{"compound": "trigonal Ba2MnSe6Ti (10-10)", "space_group": "P-3m1, #164", "system": "12.0 Å film", "method": "SevenNet-0 (machine-learned potential)", "remark": "not the ground state", "γ_surf [J m⁻²]": 0.17}